Simulation summary

With HSE06 hybrid DFT, we obtain for rhombohedral Sr4Te3 (R-3m, rhombohedral) (-2% [11-20] uniaxial strain) a volume of 40.8 Å³ per atom.
Calculations on BaSrBiBr (R-3m) with rev-vdW-DF2 yield a shear modulus (Hill average) of 10.40 GPa, a Young's modulus (Hill average) of 27.39 GPa, an elastic constant C11 of 38.50 GPa, an elastic constant C12 of 21.63 GPa, an elastic constant C13 of 18.83 GPa and an elastic constant C33 of 31.51 GPa.
Calculations on trigonal Ni2Al2Ge (P-3m1, trigonal) with HSE06 hybrid DFT yield a calculated band gap of 0.00 eV.
With optB88-vdW, we obtain for tetragonal RhIn2 (I4/mcm, tetragonal) (remark: doubtful: it includes the strain energy of another functional's geometry) an energy of formation of -0.30 eV per atom.